Simulation summary

## LiLuNiSi (No. 216)
LAK results
m_h* (harmonic average over directions): 0.295 m_e